PBEsol on r2SCAN+rVV10 geometries predicts that a short-circuited Ru(0001)/Hf$_{0.5}$Zr$_{0.5}$O$_2$(111)/Ru(0001) capacitor with a polar Pca2_1 film (6 cation planes thick, ordered alloy, hcp Ru strained to fit the film, abrupt single-domain model, polarization counted from cubic fluorite, with W in place of all the outermost cations and 1 O added for each outermost cation at its top interface, polarized away from the top interface) (remark: not checked against measurements; the film became distorted at an interface) has an internal electric field along the film normal (positive along the polarization) of 1.4 MV/cm.
HSE06 ΔSCF on r2SCAN+rVV10 geometries gives a Ta atom (in Cl3HOTa; bonded to O and 3 Cl, and to 2 O of the surface) of the adsorbed product of the step O-TaCl4* + H2O → O-TaCl3(OH)* + HCl (earlier: TaCl5 binds at O-H and loses Cl as HCl) on OH-terminated α-cristobalite SiO$_2$(101) bearing 4.9 single Si–OH groups per square nanometer (adsorbed at an areal density of 0.61/nm²) (remark: its lab check passed, but had no case like this; its calibration, in a metal, may not carry over; the product may have lower forms; less sure for a transition metal in a compound) a Ta 4f7/2 BE (vs. E$_{vac}$ of the adsorbate-free surface, one-point calibration to experiment) of 33.30 eV.
r²SCAN gives an In atom (bonded to 6 O; 3.50 Å from the defect) at interstitial H (charge -1; as H on metal; nearest metals Ga at 1.7 Å, In at 1.9 Å, Zn at 2.2 Å, Ga at 3.0 Å and In at 3.4 Å) in amorphous In-Ga-Zn oxide (In:Ga:Zn = 3:1:2) (remark: not checked against measurements; a learned potential made the glass; the structure isn't a minimum in HSE06; usually not the lowest form at this charge; without the cell's charged background, about 0.2 eV higher per unit of positive charge; with the core hole its sign may differ) an initial-state In 1s core-level shift (CLS) from the mean In binding energy in the defect-free film of 0.11 eV and an initial-state indium 1s core-electron binding energy minus that of the same atom without the defect of 0.09 eV.
r²SCAN predicts that Sb on Ta's site at the top of the slip by 1/2[1-11] on (110) in elemental tantalum (Im$\bar{3}$m, cubic) (remark: not checked against measurements) has an E$_{seg}$ at the site nearest the fault plane, negative for binding of -0.178 eV and a change in fault energy per 1% of sites, estimated for a dilute random solid solution of 4.0 mJ/m².
RPBE on r2SCAN geometries predicts that Va$_\text{Zr}$ migration in zirconium (P6$_3$/mmc, hexagonal) (native-atom diffusion, not impurity diffusion) has an activation energy for diffusion including vacancy formation, thermal equilibrium vacancies of 2.66 eV.
r²SCAN gives a Zn atom (with a share of the trapped electrons; neighbours O at 1.99, 2.01 and 2.05 Å; nearest metal Zn at 2.64 Å; 1.55 Å from the defect) at an O vacancy (charge 0; the missing O was bonded to 1 In and 3 Zn; nearest metals Zn at 1.5 Å, Zn at 1.7 Å, Zn at 1.7 Å, Zn at 2.7 Å and In at 3.0 Å) in amorphous In-Zn oxide (In:Zn = 1:1) (remark: a learned potential made the glass; it may ionize in a larger cell; includes a lasting rearrangement of the glass) a change in s-orbital occupation in the atomic sphere relative to the same atom in the defect-free structure of 0.08.
transition-state theory on r2SCAN+rVV10 gives one Xe atom in organosilicate glass (SiCOH) with one methyl group to three Si (modelled as Si30C10O55H30) (at one cell's bottleneck, centred 0.87 Å from the nearest atom of the undisturbed glass, closest contact Xe to H 2.77 Å) (remark: not checked against measurements; the glass is a bond-switching model; uncertain by an order of magnitude or more; a real film may be far more permeable) a base-10 logarithm of the gas permeability of that cell in mol/(m·s·Pa) at 25 °C in the dilute limit of -29.4, a base-10 logarithm of the gas permeability of that cell in mol/(m·s·Pa) at 200 °C in the dilute limit of -23.8 and a base-10 logarithm of the gas permeability of that cell in mol/(m·s·Pa) at 400 °C in the dilute limit of -20.9.
TASK gives a regular As-As bond with added 2 H near the interface of Al2O3 on As-terminated In0.5Ga0.5As(001) (in the In$_{0.5}$Ga$_{0.5}$As, 1.2 Å away from interface 1 with Al$_2$O$_3$, top (001) face, arsenic termination) (remark: one site in one model; shallow levels aren't counted; includes a wider rearrangement of the stack) an equilibrium trap charge state with the Fermi level at E$_v$ of In$_{0.5}$Ga$_{0.5}$As of 2 e and a favored charge state under n-type-limit conditions, E$_F$ = E$_C$ of In$_{0.5}$Ga$_{0.5}$As of 0.00 e.
r²SCAN predicts that slip by 1/3[-1100] on (0001) in carborundum (P6$_3$mc, hexagonal) (4H crystal, shear across the narrowly spaced glide-set layers, 3% shortening along the plane normal, stress kept at that value and its work included in the energy) has a magnitude of the slip displacement vector of 1.777 Å.
r²SCAN gives an O atom (bonded to 2 In and 2 Ga; 2.93 Å from the defect) at an O vacancy holding one H (charge +1; as H on metal; the missing O was bonded to 2 Ga and 1 Zn; nearest metals Ga at 1.8 Å, Zn at 2.0 Å, Ga at 2.8 Å, Zn at 3.2 Å and In at 3.3 Å) in amorphous-phase InGaZnO$_4$ (remark: such values missed their lab check; a learned potential made the glass) a ¹⁷O quadrupolar coupling constant C_Q of 4.89 MHz and an asymmetry parameter η of the electric field gradient tensor of 0.57.
transition-state theory on rev-vdW-DF2//r2SCAN+rVV10 predicts that MoOCl4 adsorbed on amorphous TiO$_2$ surface bearing 4.1 OH groups per nm² (surface cell area 1.46 nm²) (remark: not checked against measurements; one patch of a glass that a learned potential made) has an Arrhenius desorption activation energy of the intact molecule at 250 °C of 0.86 eV, a log10 of the rate coefficient for molecular desorption in s⁻¹ at 150 °C of 7.6, a log10 of the rate coefficient for molecular desorption in s⁻¹ at 250 °C of 9.6, a log10 of the rate coefficient for molecular desorption in s⁻¹ at 350 °C of 10.9 and a log10 of the rate coefficient for molecular desorption in s⁻¹ at 450 °C of 11.8.
ωB97M-V//ωB97X-D3(BJ) gives gaseous VF3⁻ (anion of: vanadium trifluoride) a ground-state spin multiplicity (2S + 1) of 4.
RPBE ΔSCF on r2SCAN+rVV10 geometries gives a Cl atom (bonded to 3 Mo of the surface) of the adsorbed product of the step MoOCl4 → MoOCl3* + Cl* on pristine Mo(110) (adsorbed at an areal density of 0.89/nm²) (remark: its lab check passed, but had no case like this; the product may have lower forms) a Cl 2p3/2 core-level binding energy relative to E$_F$ (calibrated against one experimental peak) of 199.41 eV.
PBEsol on r2SCAN geometries gives interstitial H at the I1 stacking fault on (0001) in indium mononitride (P6$_3$mc, hexagonal) (defect charge of +1) (remark: not checked against measurements) a minimum segregation energy over sites in the planar fault, for the side of the polar fault on which the defect has the lower energy, negative if bound to the fault of -0.014 eV.
r2SCAN+rVV10 predicts that polar orthorhombic (Pca21) ZrO2 with La on 3.12% of the cation sites and F on 1.56% of the anion sites (stress-free, one quasi-random Zr31LaO63F cell) has a Bader charge of La (average) of 2.17 e, a Bader charge of Zr (average) of 2.69 e, a Bader charge of O (average) of -1.34 e and a Bader charge of F (average) of -0.81 e.
PBE0-D3(BJ)//ωB97X-D3(BJ) predicts that the gas-phase bond fission of ZnCl$_2$(PH$_3$) yielding ZnCl(PH$_3$) + Cl (remark: not checked against measurements) has a bond dissociation energy at 0 K of 4.48 eV.